CsKAgInCl6 [P4_2/mmc] by PBEsol (remark: doubtful) => relative energy E_rel (reference: F-43m ordering) 18.42 meV atom⁻¹